First-principles data

r²SCAN+rVV10//rev-vdW-DF2 gives SiI2(CH3)2(a) → SiI2CH3(a) + CH3(a) on the molybdenum (110) surface (remark: not checked against measurements) a reaction energy (each species adsorbed separately) of -0.40 eV. RPBE//rev-vdW-DF2 gives the reaction Ru(C2H5)Cp(CO)2* → Ru(CH3CH)Cp(CO)2* + H* on Ru(10-15) (remark: this method puts whole depositions too far uphill) a reaction energy (each species adsorbed separately) of -0.42 eV.